DFT results

MACE-MPA-0 (machine-learned potential) predicts that rhombohedral RhV2C (space group R3m, rhombohedral) has an energy of formation of -0.53 eV/atom.
GGA-PBEsol predicts that the tetragonal Fe2Na2OSe2(100) surface (space group I4/mmm, tetragonal) (10.0 Å thin film) has a mean distance to the nearest neighbour of 2.321 Å, a distance between the film's outermost nuclei of 8.282 Å and a shortest distance between two atoms of 1.963 Å.
PET-OMat-S+D3(BJ) (machine-learned potential) predicts that monoclinic Sr4Zn2As2BiSb (space group Cm, monoclinic) has an energy of formation of -0.85 eV/atom.
GGA-PBEsol predicts that Nb-site Ce (Ce_{Nb}) in 2H-niobium disulphide (space group P6_3/mmc, hexagonal) (25% Ce doping) has a density of states within about 0.4 eV of the Fermi level of 0.678 states/eV per atom.
HSE predicts that the tetragonal NbHf4C5(100) surface (space group I4/m, tetragonal) (14.5 Å thin film) has a density of states within about 0.2 eV of the Fermi level of 0.149 states/eV per atom.
HISS gives the trigonal V2BaF6(10-11) surface (space group P-31m, trigonal) (14.3 Å thin film) (remark: not the ground state) an electron affinity of 1.19 eV.
HSE12s gives tetragonal Ga2LiSc2 (space group P4/mbm, tetragonal) a density of states within about 0.4 eV of the Fermi level of 0.580 states/eV per atom.
SevenNet-0 (machine-learned potential) gives monoclinic Cd3MgNa2Cs2Sb4 (space group Cm, monoclinic) an energy of formation of -0.43 eV/atom.